{"formula": "cubic TaCoNiZn", "sg": "F4̄3m, #216", "xc": "r2SCAN + SOC", "orbital moments (spins along a, Ta) [μB]": -0.010, "orbital moments (spins along a, Co) [μB]": 0.062, "orbital moments (spins along a, Ni) [μB]": 0.043}
{"formula": "hexagonal YAgSn", "sg": "P6₃mc, #186", "xc": "DFT-r2SCAN", "field gradient Vzz (Y) [×10²¹ V/m²]": -1.65, "field gradient's asymmetry (Y)": 0.00, "field gradient Vzz (Ag) [×10²¹ V/m²]": 1.81, "field gradient's asymmetry (Ag)": 0.00, "field gradient Vzz (Sn) [×10²¹ V/m²]": 6.01, "field gradient's asymmetry (Sn)": 0.00}